compound	symmetry	system	method	remark	vacuum work function [eV]
TiV2C2	Immm	(0 1 0) face, 6.0 Å thick	r²SCAN	-	4.03
Au4GaSnSb2	I4/mmm	(100) surface, 8.4 Å film	HSE06	-	4.44
BaCaPt	P4/nmm	(100) surface, 7.1 Å film	optPBE-vdW	-	2.84
La3Pt2NiSn3	-	(10-10) surface slab, around 13 Å in thickness, indices relative to the ordered structure's axes	GGA-PBEsol	-	2.90
Ca3Ag3AsSb2	P-62m	(10-10) surface, 6.3 Å film	r²SCAN	doubtful	3.29
AgCu5	Cmmm	(0 1 0) face, 16.4 Å thick	r2SCAN+SOC	-	4.49
WPt8	I4/mmm	(0 0 1) face, 3.9 Å thick	HSE06	-	5.58
La2Ni4P3	I-4m2	(1 0 0) face, 7.9 Å thick	HSE06	-	3.79
ordered Sb2Se1.5Te1.5	Immm	(0 0 1) face, 10.8 Å thick	HLE17	doubtful	5.34
Pt5Zn4Ga	P4/mmm	(110) surface, 8.0 Å film	r2SCAN+SOC	-	4.77
Ti3TaMn2	-	(101) surface slab, about 11 Å thick, orientation given in the ordered crystal's axes, with rhenium in place of the outermost manganese	HSE06	-	4.04
CaRu2CP	Cmcm	(1 0 0) face, 3.8 Å thick	GGA-PBEsol	-	4.07